First-principles data

crystal; symmetry; method; result
Cd3Te2S; P3m1; r2SCAN+rVV10; theoretical band gap 0.54 eV
Zr5Hg2In(001) surface; I4/mmm; r2SCAN; surface formation energy 1.46 J m⁻²
β-SrCN2; R-3m; r2SCAN+rVV10; net magnetic moment μ 0.00 Bohr magnetons per atom
NiPt2Zn; Cmmm; r2SCAN; atomic volume 13.6 Å^3/atom